Calculations on SrCaCdAsP (No. 36) with HISS+SOC (remark: doubtful) yield an electron effective mass of 0.17 m_0. With DFT-PBEsol, we obtain for In4HfO8 (No. 12) an electron effective mass of 0.26 m_0. With TASK, we obtain for LiAlTe2 (P-3m1) an electron effective mass of 0.32 m_0. With DFT-r2SCAN, we obtain for InAsO3 (No. 160) an electron effective mass of 0.48 m_0.